First-principles data

HfO$_{2}$ in the polar orthorhombic phase (space group Pca2_1, No. 29) with uncompensated V_O on 1.56% of O sites, (111) film at +2% biaxial strain, Hf32O63 cell, uniform polarization reversal with oxygen crossing the cation planes, through Pbcm | DFT (LDA) (remark: the same calculation in r2SCAN+rVV10 missed its lab check; real films switch at far lower fields) | E$_{c}$,int from the path's maximum slope, forward direction 18.7 MV/cm | E$_{c}$ (intrinsic, max. path slope, backward) 18.5 MV/cm
H/Cu(111) with 4.6 H atoms nm⁻² adsorbed on the originally clean surface, removal of one surface atom as CuH(g), 0.66 nm² cell | RPBE//r2SCAN+rVV10 (remark: not checked against measurements; an upper bound) | lowest-energy removal cost among the sites examined, any ligands taken off the surface 3.13 eV